DFT results

CuNiRhZn [F-43m, cubic], cadmium incorporated on the copper sublattice (Cd_Cu), 1 in 8 / optPBE-vdW / DOS within ~0.4 eV of EF 1.188 states/eV per atom
Ca3Zn2Ga [P-3m1] / AM05 / DOS within ~0.4 eV of EF 0.553 states/eV per atom
Ca2Pt3Zn [R-3m, rhombohedral], neutral platinum-site vacancy (V_Pt), 24-atom cell / LDA / DOS within ~0.4 eV of EF 0.376 states/eV per atom
Mo2V [I4/mmm, tetragonal] / LDA / DOS within ~0.4 eV of EF 0.580 states/eV per atom
CuSiY [Pmmm, orthorhombic], antimony incorporated on the silicon sublattice (Sb_Si), 1 in 8 / PBEsol / DOS within ~0.4 eV of EF 0.483 states/eV per atom
MnCo2Al [Fm-3m], Pt substituting for Co, 1 in 16 / r²SCAN / DOS within ~0.4 eV of EF 0.654 states/eV per atom / spin polarisation of the electronic states near the Fermi level 23.14 % / total magnetization of the cell 33.96 μ_B / maximum local spin moment 3.006 μ_B
HfN4NbZr2 [R-3m, rhombohedral] / rVV10 / DOS within ~0.4 eV of EF 0.371 states/eV per atom
AuBaSn [Imm2, orthorhombic], neutral gold-site vacancy (V_Au), 24-atom cell / r²SCAN / DOS within ~0.4 eV of EF 0.282 states/eV per atom